Calculated properties

Bi2FeGaO6 (bismuth iron gallium oxide) (P2_1/c) by HSE06 -> calculated minimum vertical gap between the valence and conduction bands 3.03 eV, calculated electronic band gap Eg with SOC included 2.81 eV
LiTlMnBr6 (lithium thallium manganese bromide) (P312) by HSE06 -> calculated minimum vertical gap between the valence and conduction bands 1.29 eV, calculated electronic band gap Eg with SOC included 1.05 eV
C14H16N6NiO4S2 (P-1) by HSE06 -> calculated minimum vertical gap between the valence and conduction bands 4.01 eV
TlInF6 (thallium indium fluoride) (P-31c) by HSE06 -> calculated minimum vertical gap between the valence and conduction bands 4.66 eV, calculated electronic band gap Eg with SOC included 4.64 eV, calculated direct band gap with SOC 4.64 eV